Computed values

Q: What does r2SCAN give for a selenium-on-zinc antisite in zinc-blende ZnSe (charge +2, atom: Zn with 4 Se at 2.43 to 2.55 Å, 4.1 Å from the defect)?
A: The Zn Bader charge q (ground state) is 0.80 e and the shift in the QTAIM atomic charge of Zn from its value in the defect-free crystal is 0.00 e.

Task: estimate the r²SCAN on r²SCAN+rVV10 geometries result for a surface Zn atom (bonded to 2 F and O, and to Cl of the adsorbate; 1.2 Å below the adsorbate-free surface's top heavy atom) beside reacted ZrCl4 (split into Cl3F2Zr (with F2 from the slab, on O and Zn) and Cl (on Zn)) on fluorinated wurtzite ZnO(10-10), with 11.9 F per nm² (coverage 0.75 per nm²) (remark: the surface is metastable, as it has a lower form; other products may be lower).
Answer: ground-state q_Bader(Zn) 1.39 e and Bader charge on Zn in the core-hole state, including the charge of the hole 1.98 e